formula, case, theory, remark, segregation energy relative to a substitutional site in bulk Ru (negative = favorable segregation) [eV]
Sn in hcp Ru at the symmetric tilt grain boundary with boundary plane (10-11) and rotation axis [1-210], "one Ru atom replaced by solute per 0.66 nm² of GB, 2.3 Å from the boundary plane", r2SCAN meta-GGA, this method missed its lab check, -0.22